DFT results

Crystal, Theory, Remark, E_seg relative to the most stable bulk W site (negative = bound) [eV]
diffusive transport of silicon along the Σ5[001](210) symmetric tilt GB in tungsten (bcc), PBEsol, the same calculation in r2SCAN missed its lab check; may depend on the cell's width, -2.06